Simulation summary

According to rev-vdW-DF2//r2SCAN+rVV10, the reaction Si-H* + InMe2(dmp) → Si-InMe(dmp)* + CH4 (ligand exchange on a hydrogen-ended surface; dmp = 3-dimethylaminopropyl) on H:Si(100)-2×1 with both atoms of every dimer singly terminated (cell area 1.18 nm²) (remark: not checked against measurements) has a reactant Ead (negative for exothermic adsorption) of -0.54 eV, a net energy change from isolated reactants to isolated products of -1.42 eV, a ΔE from infinitely separated reactants to infinitely separated products for the best of the sites tested of -1.49 eV and a reaction energy ΔE from non-interacting reactants to adsorbed products, desorption not included of -1.31 eV.
According to HSE06-D3(BJ)//r2SCAN+rVV10 with a ωB97M-V cluster correction, the etch step (*Ge)(*GeH)2Ge• + CH3F(g) → (*Ge)(*GeH)2GeF + CH3(g) (the dangling bond taking F from CH3F) on Ge(110) surface with each topmost Ge atom bonded to one H atom (cell area 1.36 nm²) (remark: not checked against measurements) has an initial-state adsorption energy Ead (negative for binding) of -0.15 eV, a net energy change from isolated reactants to isolated products of 0.05 eV, an adsorbed product complex energy with respect to the isolated reactants of -0.08 eV and an E_des of the gaseous product of 0.13 eV.